Simulation summary

PET-OMAD-S (machine-learned potential) run on rhombohedral Sc4In3N7 in R-3m, no. 166, R-3m ordering, 43% unlike pairs finished: relative energy taking the R-3m atomic ordering with 14% unlike-species pairs as zero = 16.35 meV atom⁻¹